First-principles data

orthorhombic cesium calcium chloride (space group Cmmm), point defect Bi_Ca, biaxially strained by -1.5% in the ordered crystal's own (110) plane, 1 out of 6 / GGA-PBE / lattice constant a 7.614 Å / lattice constant b 8.065 Å / lattice constant c 5.383 Å / mean distance from the doped site to its 6 nearest neighbours 2.885 Å / change in volume per atom 3.120 %
trigonal Ge5Si7 (space group P3m1), point defect Al_Si (site 4 of 7), site fraction 1/21 / GGA-PBE / substitution energy 0.46 eV
hexagonal BeZrB (space group P-6m2), point defect Sc_Zr, site fraction 1/8 / GGA-PBEsol / density of states within about 0.4 eV of the Fermi level 0.458 states/eV per atom
orthorhombic KNaTe (space group Pnma), (001) facet, 4.7-Å-thick slab / PBE0@PBE / calculated smallest direct gap 3.196 eV